Simulation summary

When tetragonal NiIrPt intermetallic (#129) is calculated with DFT-r2SCAN, the ⟨V$_{Bader}$⟩(Ni) is 9.6 Å³, the ⟨V$_{Bader}$⟩(Ir) is 14.9 Å³ and the ⟨V$_{Bader}$⟩(Pt) is 15.8 Å³.

We ran r2SCAN+rVV10 on C26H24N2O6 (P-1) and found that its ⟨V$_{Bader}$⟩(C) is 10.3 Å³, its ⟨V$_{Bader}$⟩(H) is 5.8 Å³, its ⟨V$_{Bader}$⟩(O) is 15.3 Å³ and its ⟨V$_{Bader}$⟩(N) is 9.8 Å³.

We ran DFT-r2SCAN on trigonal lithium magnesium aluminum hydride LiMgAlH$_6$ (#150) and found that its ⟨V$_{Bader}$⟩(Li) is 3.4 Å³, its ⟨V$_{Bader}$⟩(Mg) is 5.9 Å³, its ⟨V$_{Bader}$⟩(Al) is 4.4 Å³ and its ⟨V$_{Bader}$⟩(H) is 10.9 Å³.

We ran DFT-r2SCAN on Mg4ZrN4 (P-1) and found that its ⟨V$_{Bader}$⟩(Mg) is 5.5 Å³, its ⟨V$_{Bader}$⟩(Zr) is 12.5 Å³ and its ⟨V$_{Bader}$⟩(N) is 20.2 Å³.

When Ni2RhIr2 (P-3m1) is calculated with DFT-r2SCAN, the ⟨V$_{Bader}$⟩(Ni) is 11.0 Å³, the ⟨V$_{Bader}$⟩(Rh) is 13.1 Å³ and the ⟨V$_{Bader}$⟩(Ir) is 14.8 Å³.

When orthorhombic SrCuAl$_2$ intermetallic (#63) is calculated with DFT-r2SCAN, the ⟨V$_{Bader}$⟩(Sr) is 20.8 Å³, the ⟨V$_{Bader}$⟩(Cu) is 27.0 Å³ and the ⟨V$_{Bader}$⟩(Al) is 19.5 Å³.

When triclinic C$_7$H$_4$FeN$_3$O$_2$S$_2$ (#2) is calculated with r2SCAN+rVV10, the ⟨V$_{Bader}$⟩(Fe) is 11.2 Å³, the ⟨V$_{Bader}$⟩(C) is 10.1 Å³, the ⟨V$_{Bader}$⟩(O) is 17.2 Å³, the ⟨V$_{Bader}$⟩(N) is 12.9 Å³, the ⟨V$_{Bader}$⟩(H) is 6.4 Å³ and the ⟨V$_{Bader}$⟩(S) is 26.7 Å³.

We ran r2SCAN+U on tetragonal magnesium manganese iron oxide Mg$_{30}$MnFeO$_{32}$ (#123) and found that its ⟨V$_{Bader}$⟩(Mg) is 4.5 Å³, its ⟨V$_{Bader}$⟩(Mn) is 9.0 Å³, its ⟨V$_{Bader}$⟩(Fe) is 8.9 Å³ and its ⟨V$_{Bader}$⟩(O) is 14.0 Å³.

We ran DFT-r2SCAN on monoclinic Y$_2$ZnSn intermetallic (#11) and found that its ⟨V$_{Bader}$⟩(Y) is 18.5 Å³, its ⟨V$_{Bader}$⟩(Zn) is 28.5 Å³ and its ⟨V$_{Bader}$⟩(Sn) is 37.6 Å³.

We ran DFT-r2SCAN on monoclinic rubidium sodium ruthenium oxide RbNaRuO$_4$ (#11) and found that its ⟨V$_{Bader}$⟩(Rb) is 26.9 Å³, its ⟨V$_{Bader}$⟩(Na) is 9.0 Å³, its ⟨V$_{Bader}$⟩(Ru) is 12.4 Å³ and its ⟨V$_{Bader}$⟩(O) is 18.9 Å³.

When trigonal silver magnesium iridium fluoride AgMgIrF$_6$ (#163) is calculated with DFT-r2SCAN, the ⟨V$_{Bader}$⟩(Ag) is 20.4 Å³, the ⟨V$_{Bader}$⟩(Mg) is 4.5 Å³, the ⟨V$_{Bader}$⟩(Ir) is 14.5 Å³ and the ⟨V$_{Bader}$⟩(F) is 14.4 Å³.

We ran r2SCAN+rVV10 on orthorhombic SrLaAuSe$_2$S (#63) and found that its ⟨V$_{Bader}$⟩(Sr) is 19.4 Å³, its ⟨V$_{Bader}$⟩(La) is 20.7 Å³, its ⟨V$_{Bader}$⟩(Au) is 23.6 Å³, its ⟨V$_{Bader}$⟩(Se) is 32.2 Å³ and its ⟨V$_{Bader}$⟩(S) is 25.7 Å³.